Computed values

According to DFT (PBEsol), the neutral P vacancy (V_P) (site 3 of 4) in InAl5P4As2 (space group #6) (24-atom cell, from the pure elements) has a formation energy of 2.75 eV.
According to HISS, a neutral Mn-on-Ag antisite defect (Mn_Ag) in MnAgAl2 (space group #123) (32-atom cell) has a density of states within about 0.4 eV of the Fermi energy of 0.248 states/eV per atom, a DOS spin polarization near EF of -8.64 %, a total spin magnetic moment of the cell of 31.1 μB and a highest spin magnetic moment among all atomic sites of 4.335 μB.
According to DFT (r2SCAN), a (100) slab of Sr2GdO4 (space group #55) (12.2 Å film) has a density of states within about 0.2 eV of the Fermi energy of 0.455 states/eV per atom, a DOS spin polarization near EF of 100 % and a highest spin magnetic moment among all atomic sites of 6.797 μB.
At the HSE12 level, ordered Sn0.375Ge0.375Si0.25 (space group #25) shows a theoretical maximum bandgap in the neighbourhood of the Fermi energy of 0.450 eV and a theoretical energy of the lowest unoccupied state relative to the highest occupied state of 0.450 eV.
According to DFT (PBEsol), SrBe2PAs (space group #107) (remark: doubtful) has a mean high-frequency relative permittivity of 13.19 and a directionally averaged long-wavelength refractive index of 3.632.
At the AM05 level, Ti2V4MoWSi4 (space group #8) shows a density of states within about 0.4 eV of the Fermi energy of 0.740 states/eV per atom.
According to SCAN+rVV10, the neutral Te vacancy (V_Te) (site 4 of 7) in HfZr3SeTe7 (space group #6) (24-atom cell, from the pure elements) (remark: doubtful: it includes the strain energy of another functional's geometry) has a formation energy of 3.12 eV.
At the optB88-vdW level, Ti2PdS6 (space group #2) shows a theoretical VBM–CBM gap of 0.34 eV.
According to r2SCAN+D3(BJ)-ATM, a neutral native W interstitial (W_i) in Ta2W3S5Se5 (space group #8) (30-atom cell) has a density of states within about 0.4 eV of the Fermi energy of 0.250 states/eV per atom.
According to DFT (r2SCAN), the (010) surface of Pd6Ag5Bi (space group Cmmm) (18.7 Å film) has a mean nearest-neighbour (NN) spacing of 2.764 Å, a distance between the top and bottom atomic planes of the slab of 17.47 Å and a shortest nearest-neighbor distance of 2.705 Å.
According to DFT (PBEsol), a S-for-O substitution (S_O) in H2Cu3O2F4 (space group #14) (1 in 8) (remark: not the ground state) has a substitutional energy of 2.39 eV.
According to DD-PBE0, the neutral S vacancy (V_S) in KAlS2 (space group #15) (32-atom cell) has a theoretical maximum bandgap in the neighbourhood of the Fermi energy of 4.173 eV and a theoretical energy of the lowest unoccupied state relative to the highest occupied state of 4.173 eV.
According to DFT (PBEsol), Fe substituting for B in cubic BAs (space group F-43m) (1 in 27) has a total spin magnetic moment of the cell of 1 μB and a highest spin magnetic moment among all atomic sites of 0.833 μB.
According to DFT (r2SCAN), a neutral Ni-on-Co antisite defect (Ni_Co) (next to 7 Co and 5 Ni) in Co4Ni3 (space group #176) (28-atom cell) has a mean outward NN displacement Δr around the defect of 0.000 Å and a maximum displacement of a host atom from its unrelaxed position of 0.020 Å.
At the DFT (r2SCAN) level, a neutral Pt-on-Rh antisite defect (Pt_Rh) in Rh4Pt (space group #87) (30-atom cell) shows a density of states within about 0.4 eV of the Fermi energy of 1.434 states/eV per atom.
At the WC level, a (100) slab of Sc4AsS3 (space group #139) (7.8 Å film) (remark: doubtful: it includes the strain energy of another functional's geometry) shows a surface formation energy of 0.72 J/m².